## As2 H2 O6 Zr1 (P-3m1), on the lattice of H2P2ZrO6
HSE06+D3 results
calculated minimum direct band gap: 6.512 eV

## Ga2AlPAs2 (I-4m2), +0.8% biaxial strain in the (001) plane
r²SCAN results
calculated minimum direct band gap: 1.705 eV

## Be1 Cd1 O2 (I-42d), -2% uniaxial strain along [100]
WC results
calculated minimum direct band gap: 1.447 eV

## Zn3S2Se (P3m1), +3% biaxial strain in the (0001) plane, other dimensions held
PBE0@PBE results
calculated minimum direct band gap: 3.221 eV

## Al1 In1 Se3 (C2/m), at 3 GPa
LDA results
calculated minimum direct band gap: 0.602 eV

## Hg1 Mg1 Se4 Zn2 (P-4m2), -4.5% biaxial strain in the (001) plane
TASK results
calculated minimum direct band gap: 1.935 eV

## Ca2PtO4 (Cmmm)
evGW0@r²SCAN results
calculated minimum direct band gap: 3.973 eV

## ZnTl2Se4 (I-4), on the lattice of ZnIn2Se4
LDA results
remark: doubtful: the gap is so narrow that the bands may be crossed or inverted
calculated minimum direct band gap: 0.033 eV

## Ag1 As1 S1 (Pnma)
r²SCAN results
remark: doubtful: the gap is so narrow that the bands may be crossed or inverted
calculated minimum direct band gap: 0.204 eV

## Cs1 K1 O1 (P4/nmm)
HSE results
calculated minimum direct band gap: 2.349 eV

## Cd1 Na2 Se4 Sn1 (I-4), on the lattice of Na2CdSnS4
TASK results
calculated minimum direct band gap: 3.031 eV

## B2 Ga2 P3 Sb1 (R3m)
SCAN results
calculated minimum direct band gap: 0.821 eV

## Sb2 Sn1 Te4 (R-3m), -1.5% uniaxial strain along [1-100]
LC-ωPBE results
calculated minimum direct band gap: 3.476 eV

## K2 O8 Pb1 Se2 (R-3m), -0.8% biaxial strain in the (11-20) plane
HSE results
calculated minimum direct band gap: 5.713 eV

## BeO (P42/mnm), +2% uniaxial strain along [110], other dimensions held
HSE results
calculated minimum direct band gap: 9.016 eV
strain energy: 3.475 meV per atom
applied uniaxial stress (σ > 0 for tension): 7.791 GPa
measured: unstrained BeO (P63mc): band gap = 10.6 eV

## LaYTl2S4 (P2/m), +2.4% biaxial strain in the (001) plane
r²SCAN results
calculated minimum direct band gap: 2.292 eV

## PbGeO4 (Pnc2)
v2-sregTM results
calculated minimum direct band gap: 0.511 eV

## wolframite-type InTaO4, +0.5% biaxial strain in the (001) plane
HSE12s results
calculated minimum direct band gap: 5.933 eV
strain energy: 0.599 meV per atom
average in-plane normal stress (+ tensile, − compressive): 1.593 GPa

## C1 N2 O1 S2 (P2_12_12_1), at 4 GPa
rVV10 results
calculated minimum direct band gap: 2.071 eV

## Mg1 S1 Se1 Zn1 (P6_3mc), at 4 GPa
DD-r²SCANH results
calculated minimum direct band gap: 3.954 eV

## CaInCl3 (Cmcm)
GW (G₀W₀@r²SCAN) results
calculated minimum direct band gap: 5.689 eV

## BeZn4S4Te (R3m)
evGW0@r²SCAN results
calculated minimum direct band gap: 1.756 eV

## NaMgSbO4 (I-4), at 20 GPa
M08-HX results
calculated minimum direct band gap: 6.871 eV

## mohite (Cu2SnS3), at 3 GPa
HISS results
calculated minimum direct band gap: 1.473 eV

## RbLaHgBr6 (P312), at 1 GPa
HSEsol results
calculated minimum direct band gap: 3.310 eV

## Ag2 C1 S3 (P2_1/m)
HISS results
calculated minimum direct band gap: 1.547 eV

## Cs3 S2 Se2 Ta1 (Fmm2)
r²SCAN+D3(BJ) results
calculated minimum direct band gap: 2.888 eV

## α-GeTe (R3m), +3% uniaxial strain along [11-20], other dimensions held
HSE results
calculated minimum direct band gap: 1.109 eV

## Zr2TiS3H3Br3 (Cm)
optPBE-vdW results
calculated minimum direct band gap: 1.568 eV

## S5 Sn1 Sr4 (R-3m)
PBEsol0 results
calculated minimum direct band gap: 3.048 eV
Voigt–Reuss–Hill shear modulus: 34.90 GPa
Hill-averaged Young's modulus: 86.96 GPa
elastic stiffness coefficient c11: 100.1 GPa
elastic stiffness coefficient c12: 29.78 GPa
elastic stiffness coefficient c13: 40.35 GPa

## Be1 Ge2 P1 Sb3 Zn1 (P1), on the lattice of BeZnSi2Sb3P
GW (G₀W₀@r²SCAN) results
calculated minimum direct band gap: 1.017 eV

## In1 O4 V1 (I4_1/a)
HSE results
calculated minimum direct band gap: 3.378 eV